formula & space group & case & functional & calculated smallest direct gap [eV] \\
\hline
CdPtF$_{6}$ & R$\bar{3}$ & on the lattice of NiPtF6 & GGA-PBEsol & 2.526 \\